DFT results

IrPdZn5 [P4/mmm] / r²SCAN / reflectance (450 nm) 50 % / reflectance (550 nm) 55 % / reflectance (633 nm) 63 % / reflectance (650 nm) 67 %
Mg2Pd3Si [Cmmm] / r²SCAN / reflectance (450 nm) 34 % / reflectance (550 nm) 54 % / reflectance (633 nm) 71 % / reflectance (650 nm) 74 %